monoclinic V2CdBr6 (space group C2/m), nanosheet, 2-layer-thick film / HSE12 (remark: not the ground state) / magnetic moment per atom 0.67 μB/atom
tetragonal LuMn2Ge2 (space group I4/mmm), (100) facet, 5.8 Å thick film / PBEsol / magnetic moment per atom 0.85 μB/atom
tetragonal MnFe2Ni (space group I4/mmm), (100) facet, 3.5 Å thick film / r2SCAN / magnetic moment per atom 2.75 μB/atom
tetragonal Sc2FePt (space group P4/mmm), (110) facet, 9.0 Å thick film / r2SCAN+rVV10 / magnetic moment per atom 0.49 μB/atom
FeIrCo4 (space group Pmmm) / HSE06 (remark: not the ground state) / magnetic moment per atom 1.97 μB/atom
MnAu8Cu2 (space group C2/m) / r2SCAN / magnetic moment per atom 0.40 μB/atom
CrBO4 (space group I-4) / PBEsol+U / magnetic moment per atom 0.17 μB/atom
Ir2CoAl (space group P3m1), (11-20) surface, 5.4 Å film / PBEsol / magnetic moment per atom 0.40 μB/atom
tetragonal Tl2MnBrCl5 (space group I4mm) / r2SCAN / magnetic moment per atom 0.33 μB/atom
monoclinic Gd2OS2 (space group P21/c) / r2SCAN / magnetic moment per atom 2.80 μB/atom
manganese aluminum boride MAB phase / optB88-vdW / magnetic moment per atom 0.12 μB/atom
Hf2TiIrO8, (010) slab, t_film ≈ 10 Å, surface ∥ parent {110}_tet, S replacing the outermost O / LDA (remark: doubtful: the smearing may have much effect on the result) / magnetic moment per atom 0.03 μB/atom
Sc3Ru2Pt, (101) slab, parent-cubic {310} orientation, thickness of about 12 Å, with replacement of the outermost ruthenium by cobalt / HSE06 / magnetic moment per atom 0.10 μB/atom
SrI2-type europium(II) iodide, (010) facet, 14.8 Å thick film / PBEsol / magnetic moment per atom 2.33 μB/atom
tetragonal DyAgTe2 (space group P-421m), (001) facet, 4.7 Å thick film / HISS / magnetic moment per atom 1.25 μB/atom
cubic iron (space group Fm-3m) / PBEsol (remark: doubtful) / magnetic moment per atom 0.38 μB/atom; vs measured: Fe (bcc, Im-3m): saturation moment per atom = 2.2 μB
CoSb2F12 (space group P-1), sheet, 2 layers / r2SCAN / magnetic moment per atom 0.20 μB/atom
rhombohedral NpRh3 (space group R-3m) / HSE06 / magnetic moment per atom 0.79 μB/atom
monoclinic Fe2Ir (space group C2/m) / HSE06 / magnetic moment per atom 2.37 μB/atom
Co3Pd (space group Pm-3m), (111) surface, 8.3 Å film / PBEsol / magnetic moment per atom 1.40 μB/atom
rhombohedral PtNi3 (space group R-3m) / PBEsol / magnetic moment per atom 0.58 μB/atom; vs measured: Ni0.75Pt0.25 (alloy): saturation moment per atom = 0.44 μB
orthorhombic Ni5Al (space group Pmmn) / PBEsol / magnetic moment per atom 0.19 μB/atom
orthorhombic TiVO4 (space group Imm2), (010) facet, 9.4 Å thick film / HSE06 / magnetic moment per atom 0.17 μB/atom
rhombohedral lanthanum ferrite / r2SCAN / magnetic moment per atom 0.98 μB/atom; vs measured: LaFeO3 (orthorhombic perovskite, Pnma): saturation moment per atom = 0.0088 μB (single crystal, in a saturating field, weak ferromagnetic moment of canted antiferromagnet, bulk)